First-principles data

Si impurity in zirconium diboride (ZrB2) (space group P6/mmm) (rich limits set by the pure elements or spontaneous vacancies, ignoring other compounds) was studied in optB86b-vdW on r2SCAN geometries (remark: the same calculation in r2SCAN missed its lab check; may not be converged with the cell's size; this route is in doubt), where its equilibrium activation energy of diffusion by Zr vacancies, from its most stable site (Zr-rich) equals 14.25 eV and its equilibrium activation energy of diffusion by Zr vacancies, from its most stable site (B-rich) equals 6.36 eV.
Within r²SCAN, Ag impurity in zirconium carbide (ZrC) (space group Fm-3m) (rich limits set by the pure elements or spontaneous vacancies, ignoring other compounds) (remark: this method missed its lab check; this route is in doubt) is found to have an equilibrium activation energy of diffusion by Zr vacancies, from its most stable site (Zr-rich) of 11.66 eV and an equilibrium activation energy of diffusion by Zr vacancies, from its most stable site (C-rich) of 8.23 eV.
Dissolved Ni in ZrSi2 (space group Cmcm) (rich limits set by the pure elements or spontaneous vacancies, ignoring other compounds) was studied in optB86b-vdW on r2SCAN geometries (remark: the same calculation in r2SCAN missed its lab check), where its equilibrium activation energy of diffusion by Zr vacancies, from its most stable site (Zr-rich) equals 10.58 eV, its equilibrium activation energy of diffusion by Si vacancies, from its most stable site (Zr-rich) equals 1.32 eV, its equilibrium activation energy of diffusion by Zr vacancies, from its most stable site (Si-rich) equals 6.43 eV and its equilibrium activation energy of diffusion by Si vacancies, from its most stable site (Si-rich) equals 3.21 eV.